gas-phase reaction Mo((CH3)3CN)2(N(CH3)2)2 + SiH3OH → Mo((CH3)3CN)2(N(CH3)2)(OSiH3) + HN(CH3)2, second reactant: a molecular model of a lone silanol, in its smallest model; surface modeled: silica by PW6B95-D3(BJ)//ωB97X-D3(BJ) (remark: not checked against measurements) → heat of reaction ΔH at 298 K -47.2 kJ/mol
gas-phase protolysis Rh(EtCp)(chd) + N2H4 → Rh(NH2NH)(chd) + EtCpH, EtCpH: 1-ethylcyclopentadiene, chd: 1,3-cyclohexadiene by PBE0-D3(BJ)//ωB97X-D3(BJ) (remark: the same calculation in ωB97M-V missed its lab check on transition metals' reaction enthalpies) → heat of reaction ΔH at 298 K 146.6 kJ/mol
gas-phase abstraction Ti(N(CH3)2)2Cl2 + CH3 → Ti(CH3NCH2)(N(CH3)2)Cl2 + CH4 by r2SCAN-D4//ωB97X-D3(BJ) (remark: the same calculation in ωB97M-V missed its lab check on transition metals' reaction enthalpies) → heat of reaction ΔH at 298 K -66.8 kJ/mol
gas-phase formation of Sn(CH3O)(CH3)3 and CH4 from Sn(CH3)4 and CH3OH by protonolysis by r2SCAN-D4//ωB97X-D3(BJ) → heat of reaction ΔH at 298 K -60.8 kJ/mol
the gas-phase oxidative addition Cu(acac) + Si2H6 → Cu(SiH3)2(acac), acac: acetylacetonate by ωB97M-V//ωB97X-D3(BJ) (remark: this method missed its lab check on transition metals' reaction enthalpies; the bond is only partly broken in the product) → heat of reaction ΔH at 298 K -82.0 kJ/mol, reaction Gibbs free energy (T = 100 °C, p = 1 bar) -23.1 kJ/mol, reaction Gibbs free energy (T = 200 °C, p = 1 bar) -6.5 kJ/mol, reaction Gibbs free energy (T = 300 °C, p = 1 bar) 10.0 kJ/mol, reaction Gibbs free energy (T = 400 °C, p = 1 bar) 26.5 kJ/mol
gas-phase protolysis Ti(N(CH3)2)3Cp + HCl → Ti(N(CH3)2)3Cl + CpH by r2SCAN-D4//ωB97X-D3(BJ) (remark: the same calculation in ωB97M-V missed its lab check on transition metals' reaction enthalpies) → heat of reaction ΔH at 298 K -59.6 kJ/mol
gas-phase ligand exchange between Al(C2H5)2F and Zn(C2H5)2 to form Al(C2H5)3 and Zn(C2H5)F by PBE0-D3(BJ)//ωB97X-D3(BJ) (remark: not checked against measurements) → heat of reaction ΔH at 298 K 83.9 kJ/mol
the gas-phase protolysis RuOF4 + CH3CH(CH3)OH → RuO(CH3CH(CH3)O)F3 + HF by PBE0-D3(BJ)//ωB97X-D3(BJ) (remark: the same calculation in ωB97M-V missed its lab check on transition metals' reaction enthalpies) → heat of reaction ΔH at 298 K -59.2 kJ/mol
gas-phase formation of WH2Br3 and HBr from WHBr4 and H2 by protonolysis by r2SCAN-D4//ωB97X-D3(BJ) (remark: the same calculation in ωB97M-V missed its lab check on transition metals' reaction enthalpies; strong spin-orbit coupling is left out) → heat of reaction ΔH at 298 K 83.1 kJ/mol
the gas-phase ligand exchange SiBr4 + In(CH3)3 → SiBr3CH3 + In(CH3)2Br by PBE0-D3(BJ)//ωB97X-D3(BJ) (remark: not checked against measurements) → heat of reaction ΔH at 298 K -118.8 kJ/mol
gas-phase oxidative addition Rh(EtCp) + SiHCl3 → RhH(SiCl3)(EtCp) by PBE0-D3(BJ)//ωB97X-D3(BJ) (remark: the same calculation in ωB97M-V missed its lab check on transition metals' reaction enthalpies; an atom bridges the metal and another atom in the product) → heat of reaction ΔH at 298 K -229.0 kJ/mol
gas-phase silylation reaction Ru(CH2CHCH2)2(cod) + Si2H6 ⟶ Ru(CH2CHCH2)(SiH3)(cod) + SiH3CH2CHCH2, cod: 1,5-cyclooctadiene by PBE0-D3(BJ)//ωB97X-D3(BJ) (remark: not checked against measurements) → heat of reaction ΔH at 298 K 19.6 kJ/mol
the gas-phase protolysis Ni(CH2CHCH2)Cp + CH3CH2OH → Ni(CH2CHCH2)(CH3CH2O) + CpH by PW6B95-D3(BJ)//ωB97X-D3(BJ) (remark: the same calculation in ωB97M-V missed its lab check on transition metals' reaction enthalpies) → heat of reaction ΔH at 298 K 133.0 kJ/mol
gas-phase protolysis Cu(acac)2 + HN(CH3)2 → Cu(N(CH3)2)(acac) + Hacac, Hacac: acetylacetone (enol), acac: acetylacetonate by r2SCAN-D4//ωB97X-D3(BJ) (remark: the same calculation in ωB97M-V missed its lab check on transition metals' reaction enthalpies) → heat of reaction ΔH at 298 K 75.3 kJ/mol
the gas-phase protolysis TaH3F2 + H2 → TaH4F + HF by r2SCAN-D4//ωB97X-D3(BJ) (remark: the same calculation in ωB97M-V missed its lab check on transition metals' reaction enthalpies) → heat of reaction ΔH at 298 K 236.5 kJ/mol
gas-phase formation of TiBrCl3 and HCl from TiCl4 and HBr by protonolysis by PW6B95-D3(BJ)//ωB97X-D3(BJ) (remark: the same calculation in ωB97M-V missed its lab check on transition metals' reaction enthalpies) → heat of reaction ΔH at 298 K -1.3 kJ/mol
gas-phase reaction SnCl2 + HN(CH3)2 → Sn(N(CH3)2)Cl + HCl by r2SCAN-D4//ωB97X-D3(BJ) → heat of reaction ΔH at 298 K 68.9 kJ/mol
gas-phase abstraction Cu(P(CH3)3)(acac) + H → Cu(P(CH2)(CH3)2)(acac) + H2, acac: acetylacetonate by PW6B95-D3(BJ)//ωB97X-D3(BJ) (remark: the same calculation in ωB97M-V missed its lab check on transition metals' reaction enthalpies) → heat of reaction ΔH at 298 K -27.8 kJ/mol
gas-phase formation of PH2SiHI2 and H2 from SiH2I2 and PH3 by protonolysis by PBE0-D3(BJ)//ωB97X-D3(BJ) → heat of reaction ΔH at 298 K -20.3 kJ/mol
homogeneous gas-phase silylation step Ti(CH3)Cl3 + Si2Cl6 → Ti(SiCl3)Cl3 + SiCl3CH3 by PBE0-D3(BJ)//ωB97X-D3(BJ) (remark: not checked against measurements) → heat of reaction ΔH at 298 K -20.3 kJ/mol
gas-phase protolysis MnCp2 + CH3SH → Mn(CH3S)Cp + CpH by r2SCAN-D4//ωB97X-D3(BJ) (remark: the same calculation in ωB97M-V missed its lab check on transition metals' reaction enthalpies; a ground state's spin is unsure) → heat of reaction ΔH at 298 K 15.8 kJ/mol
the gas-phase ligand exchange SiF2(CH2CH3)2 + Zn(C2H5)2 → SiF(CH2CH3)3 + Zn(C2H5)F by PBE0-D3(BJ)//ωB97X-D3(BJ) (remark: not checked against measurements) → heat of reaction ΔH at 298 K 35.9 kJ/mol
gas-phase ligand exchange between TiH2Br2 and SiH4 to form TiH3Br and SiH3Br by ωB97M-V//ωB97X-D3(BJ) (remark: not checked against measurements) → heat of reaction ΔH at 298 K 116.7 kJ/mol, reaction Gibbs free energy (T = 100 °C, p = 1 bar) 112.4 kJ/mol, reaction Gibbs free energy (T = 200 °C, p = 1 bar) 110.9 kJ/mol, reaction Gibbs free energy (T = 300 °C, p = 1 bar) 109.2 kJ/mol, reaction Gibbs free energy (T = 400 °C, p = 1 bar) 107.4 kJ/mol
gas-phase formation of GeCl(OH)3 and HCl from GeCl2(OH)2 and H2O by protonolysis by ωB97M-V//ωB97X-D3(BJ) → heat of reaction ΔH at 298 K 24.0 kJ/mol, reaction Gibbs free energy (T = 100 °C, p = 1 bar) 23.8 kJ/mol, reaction Gibbs free energy (T = 200 °C, p = 1 bar) 23.6 kJ/mol, reaction Gibbs free energy (T = 300 °C, p = 1 bar) 23.3 kJ/mol, reaction Gibbs free energy (T = 400 °C, p = 1 bar) 22.8 kJ/mol